At the r²SCAN+rVV10 level, a Mo2W(0001) slab (P-3m1, no. 164) (10.9 Å thick layer) (remark: doubtful: it includes the strain energy of another functional's geometry) shows a surface energy of 3.6 J/m2.
At the r²SCAN+D3(BJ) level, ordered SnS1.5Se0.5 (P3m1, no. 156) shows a lattice constant a of 3.700 Å and a lattice constant c of 24.07 Å.
According to PBEsol, Cs2Pt3S4 (Fmmm, no. 69) has a hole mass (harmonic mean over directions) of 1.229 m_e.
According to r2SCAN, ordered Ba0.75Ca0.25ZrO3 (P-42m, no. 111) has a calculated band gap of 3.9 eV.
According to LDA, an isolated sheet of boron nitride (P-6m2, no. 187) (layer count 3) has an ionization potential of 6.0 eV.
According to LDA, ordered In0.8Al0.2P (R3m, no. 160) has an electron effective mass of 0.06 m_e.
According to MACE-MPA-0 (machine-learned potential), ordered Ba1.5Ca0.5ZnN2 (Amm2, no. 38) has a highest zone-centre vibration of the computed cell of 669.5 cm⁻¹.
According to r²SCAN+rVV10, B2 RuTi has a density of states within about 0.2 eV of the Fermi level of 0.221 states/eV per atom and a mean Fermi velocity of 7.398 10⁵ m/s.
According to PBE, Al substituting for Sn in SnSi7 (Pmm2) (1 in 4) has a lattice constant a of 3.930 Å, a lattice constant b of 7.905 Å, a lattice constant c of 5.618 Å, a mean distance from the doped site to its 4 nearest neighbours of 2.451 Å and a change in volume per atom of -1.160 %.
At the r2SCAN level, a neutral vacancy on the oxygen sublattice (6-fold site) in NbO6RuSr2 (I4/m, no. 87) (30-atom host supercell) shows a density of states within about 0.4 eV of the Fermi level of 0.257 states/eV per atom, a spin polarisation near the Fermi level of -90.01 %, a net spin moment of the cell of 3 μB and a largest spin moment on one atom of 0.949 μB.
At the PBE level, a palladium(0 0 1) slab (Fm-3m, no. 225) (11.6 Å thick layer) shows a surface energy of 1.5 J/m2. As measured, Pd (fcc, Fm-3m) has a mean surface energy of 2.1 J/m².
At the PBE+D3(BJ) level, vanadium substituting for tungsten in 2H-tungsten disulfide (P6_3/mmc, no. 194) (substituted fraction x = 1/8) shows a substitution energy of -0.1 eV.
According to HSEsol, O8TaTi2V (P1, no. 1) has a largest spin moment on one atom of 1.495 μB.
At the r2SCAN level, a neutral vacancy on the gold sublattice (site 2 of 3) in Au5CuSn6 (P-3m1, no. 164) (36-atom host supercell) shows a density of states within about 0.4 eV of the Fermi level of 0.329 states/eV per atom.
According to PBE, a neutral vacancy on the oxygen sublattice (next to 1 Ti) in ordered PbZr0.5Ti0.5O3 (P4mm, no. 99) (relative to the pure elements, supercell of 30 atoms) has a formation energy of 4.7 eV.
At the PBE level, a C49 zirconium disilicide(0 0 1) slab (3.7 Å thick layer) shows a work function of 3.9 eV. Measurements on ZrSi2 (Cmcm) find a work function of 3.95 eV.
At the PBE level, a slab model of the (100) surface of ordered Hf0.5Ti0.5O2 (t ≈ 8 Å, outermost O atoms replaced with Se) shows a calculated band gap of 2.6 eV.
At the r2SCAN level, ordered Zr0.5Hf0.5Ge0.5Si0.5O4 (Pmmm, no. 47) (remark: doubtful: the cell and its end members may not have kept one structure) shows an energy of mixing from ZrGe2SiO8 and ZrHf2SiO8 in the Pmmm structure of 35.35 meV/atom.
At the PBE level, Cd12SSe9Te2 (Cm, no. 8) shows a formation energy of -0.6 eV/atom.
According to r2SCAN, an ordered Cd0.4Hg0.6Se0.4Te0.6(0 1 0) slab (Cm, no. 8) (4.6 Å thick layer) has a mean distance to the nearest neighbour of 2.653 Å, a distance between the film's outermost nuclei of 3.004 Å and a shortest distance between two atoms of 2.583 Å.
According to HSE06@PBE, germanium nitride (I-43d, no. 220) has a calculated band gap of 3.3 eV.
According to r2SCAN, ordered Ga0.8Al0.2P0.2As0.8 (Imm2, no. 44) has a formation energy of -0.5 eV/atom.
At the PET-OMat-S (machine-learned potential) level, an O4TiV(1 0 0) slab (I-4m2, no. 119) (3.8 Å thick layer) shows a surface energy of 0.4 J/m2.
According to RPBE, boron substituting for silicon in ordered Sn0.25Ge0.625Si0.125 (I-4, no. 82) (substituted fraction x = 1/4) (remark: doubtful: it includes the strain energy of another functional's geometry) has a substitution energy of 1.1 eV.